## RaAg in Cmcm, no. 63
r2SCAN results
density: 7.05 g/cm³
energy above competing phases: -10 meV/atom
cohesive energy: 2.36 eV/atom
states at Fermi level: 0.66 per eV per atom

## LaPo in Fm-3m
r2SCAN results
bulk modulus: 51 GPa

## CsRbTlAsTe3 (310) in P2_13, no. 198
r²SCAN+rVV10 results
surface energy: 0.3 J/m2

## ordered Cs0.5K0.5GaO2 in Pbca, no. 61
r²SCAN+rVV10 results
net moment: 0.0 μB/atom

## Se2S in P2_1/c, no. 14
r2SCAN results
volume: 29 Å³/atom

## Mg4CuAg3Sb4 in I-4m2
r²SCANh results
net moment: 0.0 μB/atom

## CsPt9AgGeSb2 in Amm2, no. 38
r2SCAN results
phonon-limited resistivity at 300 K: 34 μΩ cm

## LiTi3N4 in Pm-3m, spin-orbit: if heavy
r2SCAN results
resistivity at 300 K of a square wire 8 nm wide in r2SCAN, with any correction for spin-orbit coupling: 32.2 μΩ cm

## Sb2Te3 in P63mc
HSE06 results
theoretical least direct gap: 0.49 eV

## Ba2HfTe4 (021) in Pbam, no. 55
r²SCAN+rVV10 results
remark: perhaps lowered by a distortion
surface energy: 0.4 J/m2

## Bi2MnTiO6 (010) in P2_1, no. 4
r²SCAN+U results
remark: perhaps lowered by a distortion
surface energy: 0.7 J/m2

## Ca3Zn4ON4 (0001) in R-3m, no. 166
r2SCAN results
surface energy: 0.9 J/m2

## Hf12Ti8Be2Ga5Sb9 in P-62m, no. 189
PBEsol results
density: 10.13 g/cm³
energy above competing phases: -6 meV/atom
states at Fermi level: 0.52 per eV per atom

## ordered CdSe0.5S0.5 in Pna2_1, no. 33, wavelength: 405, thickness: 500, diameter: 20, bias: 1.2, gap: HSE06, bands: semilocal
AMSET (on r²SCAN's bands) results
mobility of electrons in the photodiode: 345.8 cm²/(V s)
mobility of holes in the photodiode: 14.7 cm²/(V s)

## half-Heusler TiPtSb
LDA results
largest atomic moment: 0.66 μB
magnetisation: 0.17 T
size of the spin polarisation at Fermi level: 65 %
lead of parallel spins over the best other order: 32 meV per magnetic atom

## Cu3In2AlO6 in C2/m, no. 12
r2SCAN results
remark: without LO-TO splitting
top optical phonon: 707 cm-1